Simulation summary

Compound; Case; Theory; Remark; Maximum energy along the proposed path relative to the separately adsorbed products [eV]; Energy of the highest point on the proposed path relative to the gas-phase reactant [eV]
*SiH4 → *SiH3 + *H on Ru(10-15) predosed with silicon to 5.9 atoms nm⁻²; cell cross-section 1.35 nm^2; RPBE//rev-vdW-DF2; no saddle was found on the path; 1.00; -1.20